r²SCAN predicts that cleavage fracture on a (111) plane decorated with Al_Ir substitutional defects in Ir (iridium) (Fm-3m, No. 225) (1 Al per 4 primitive in-plane unit cells (planar density 3.91 × 10¹⁴ cm⁻²), electrically neutral cell, fracture plane between layers initially 2.22 Å apart) has a traction (at a rigid opening of 0.25 Å) of 35.6 GPa, a traction (at a rigid opening of 0.45 Å) of 41.4 GPa, a traction (at a rigid opening of 0.65 Å) of 38.4 GPa, a traction (at a rigid opening of 0.9 Å) of 30.4 GPa, a traction (at a rigid opening of 1.4 Å) of 15.5 GPa and a traction (at a rigid opening of 2.2 Å) of 4.48 GPa.

r²SCAN predicts that cleavage on the (111) plane of CuBe (Pm-3m) (cut between atomic planes 0.77 Å apart, with Cu outermost on one side and Be on the other) has a traction (at a rigid opening of 1.4 Å) of 19.1 GPa, a traction (at a rigid opening of 1.9 Å) of 11.7 GPa, a traction (at a rigid opening of 2.6 Å) of 5.21 GPa and a traction (at a rigid opening of 3.6 Å) of 1.48 GPa.

r²SCAN predicts that cleavage through a sheet of Cd on Mo sites in the (100) plane of Mo (Im-3m) (2.52 Cd per nm² or 1 per 4 primitive cells of the plane, neutral cell, cut between atomic planes 1.58 Å apart) (remark: r2SCAN probably overstates the clean faces' magnetism) has a traction (at a rigid opening of 0.25 Å) of 25.9 GPa, a traction (at a rigid opening of 0.45 Å) of 34.8 GPa, a traction (at a rigid opening of 0.65 Å) of 36.8 GPa, a traction (at a rigid opening of 0.9 Å) of 34.0 GPa, a traction (at a rigid opening of 1.4 Å) of 23.9 GPa and a traction (at a rigid opening of 2.2 Å) of 10.7 GPa.

r²SCAN gives cleavage along the (110) plane of CuPd (Pm-3m, No. 221) (both surfaces Cu–Pd terminated, initial interplanar distance 2.11 Å at the cleavage plane) a traction (at a rigid opening of 0.15 Å) of 13.5 GPa, a traction (at a rigid opening of 0.3 Å) of 20.4 GPa, a traction (at a rigid opening of 0.45 Å) of 23.2 GPa, a traction (at a rigid opening of 0.5 Å) of 23.2 GPa, a traction (at a rigid opening of 0.6 Å) of 22.9 GPa and a traction (at a rigid opening of 0.8 Å) of 20.8 GPa.